| Compound | Space group | Method | Signed inversion gap at the G0W0 level (negative when bands are inverted) [eV] | G₀W₀ margin of the topological class [eV] |
|---|---|---|---|---|
| Ge2SiAs3 | C2/m | G0W0 from HSE06 with spin-orbit coupling | 1.69 | 1.69 |